When rhombohedral Cr₂CdC in No. 160 (fixed Cr₂AlC cell) is calculated with DFT (r2SCAN), the DOS within ~0.2 eV of EF is 0.915 states/eV per atom, the average Fermi velocity is 2.364 10⁵ m/s, the arithmetic mean of the Voigt and Reuss shear moduli is 143.5 GPa, the modulus of elasticity (Hill average) is 369.1 GPa, the elastic modulus C11 is 479.8 GPa and the elastic modulus C12 is 165.9 GPa. When hexagonal CuAg₆Sn₂ in No. 189 is calculated with SG4, the volume per atom is 18 Å^3/atom. When Au2HgSiSeTe3 in P1 is calculated with TPSSh (remark: doubtful), the calculated minimum direct band gap is 0.684 eV. When V2TiSi2C5 in P3m1 (on the lattice of W2TiSi2C5) is calculated with MS1, the total magnetic moment per atom is 0.1 Bohr magnetons per atom. When tetragonal In₂Al₃As₄P in No. 119 is calculated with PET-MAD-S 1.6 (machine-learned potential) (remark: without LO-TO splitting), the highest-frequency Γ mode without LO–TO splitting is 419 cm^-1. When tetragonal Mg₂CdHgTe₄ in No. 82 (ε_biax = +1.5% in the (001) plane) is calculated with hybrid DFT (HSE06), the electron effective mass is 0.14 mₑ. We ran PET-OMat-S (machine-learned potential) on Mn2FeAl3 in P4/mmm (+2% biaxial strain in the (001) plane) and found that its E_strain is 2.256 meV atom⁻¹ and its average in-plane stress (σxx + σyy)/2 (tensile > 0) is 1.446 GPa. When orthorhombic MgScPd₂ in No. 65 is calculated with DFT (r2SCAN), the mass density is 6.923 g cm⁻³, the ⟨dNN⟩ is 2.796 Å, the lattice parameter a is 6.467 Å, the length of lattice vector b is 12.98 Å, the lattice parameter c is 3.225 Å and the mean distance between the scandium site and the 14 closest atoms is 2.986 Å. When tetragonal CsCoC₄O₄ in No. 82 (ε_biax = -0.5% in the (001) plane) is calculated with DFT-PBEsol, the volume per atom is 19 Å^3/atom. We ran r2SCAN+rVV10 on tetragonal Zn₈Ge in No. 139 and found that its heat of formation is 0.1 eV atom⁻¹. When monoclinic C₄H₇I₂NS₂ in No. 9 is calculated with MS-PBEl (remark: doubtful), the hole effective mass mh* harmonically averaged over directions is 4.010 mₑ. When Ga2ZrO5 in Cmcm is calculated with SevenNet-l3i5 (machine-learned potential), the heat of formation is -2.3 eV atom⁻¹. We ran MACE-MPA-0 (machine-learned potential) on Ti5Pt3 in P4/mmm (remark: doubtful: it relaxed to a cell whose proportions differ from the given one's by over 8%) and found that its arithmetic mean of the Voigt and Reuss shear moduli is 53.89 GPa, its modulus of elasticity (Hill average) is 147.4 GPa, its elastic modulus C11 is 216.7 GPa, its elastic modulus C12 is 158.1 GPa, its elastic modulus C13 is 169.0 GPa and its elastic modulus C33 is 256.6 GPa. We ran DD-r2SCANH on trigonal BaRhO₆I in No. 149 (at 10 GPa) and found that its calculated electronic band gap is 4.7 eV. When orthorhombic Ni₅Au₃ in No. 65 is calculated with hybrid DFT (HSE06) (remark: doubtful: the cell isn't fully relaxed), the calculated electronic band gap is 0.0 eV. We ran DFT (r2SCAN) on tetragonal HfCdGa₂ in No. 123 (fixed HfZnGa₂ cell) and found that its DOS within ~0.2 eV of EF is 0.253 states/eV per atom, its average Fermi velocity is 8.981 10⁵ m/s, its arithmetic mean of the Voigt and Reuss shear moduli is 78.98 GPa, its modulus of elasticity (Hill average) is 204.8 GPa, its elastic modulus C11 is 259.6 GPa and its elastic modulus C12 is 139.1 GPa. When monoclinic Rb₂SrCaAsP in No. 6 is calculated with DFT (r2SCAN), the electron effective mass is 0.27 mₑ. We ran DFT-PBEsol on Cs3VO2S2 in Imm2 and found that its calculated minimum direct band gap is 2.323 eV. When triclinic C₁₂H₁₀Cl₂ZnN₂O₄ in No. 2 (fixed C₁₂H₁₀Cl₂HgN₂O₄ cell) is calculated with HSE06+D3(BJ) (remark: doubtful), the electron effective mass is 3.50 mₑ. We ran PET-MAD-S 1.6 (machine-learned potential) on tetragonal Y₂HfIr₃ in No. 123 (remark: without LO-TO splitting) and found that its highest-frequency Γ mode without LO–TO splitting is 205 cm^-1. When monoclinic Mo₆C₅ in No. 12 is calculated with hybrid DFT (HSE06), the DOS within ~0.4 eV of EF is 0.469 states/eV per atom. When monoclinic ZrTeSe₄ in No. 12 is calculated with DFT (LDA), the hole effective mass mh* harmonically averaged over directions is 0.155 mₑ. We ran Hartree-Fock on CaMnSb2 in P4/nmm (-1.5% biaxial strain in the (001) plane) and found that its maximum spin magnetic moment on a single atom is 4.717 μB. When YFeIrSi2 in I-4m2 is calculated with DFT (r2SCAN), the DOS within ~0.2 eV of EF is 0.408 states/eV per atom.